DFT results

| crystal | system | functional | calculated widest gap near the Fermi level [eV] | calculated gap between filled and empty levels [eV] |
|---|---|---|---|---|
| Ca2MnI6 (calcium manganese iodide) | 2D form | r²SCAN+rVV10 | 3.042 | 3.042 |